DFT results

* LiInO2 in Pna2_1, No. 33: r2SCAN+rVV10 electron effective mass 0.36 electron masses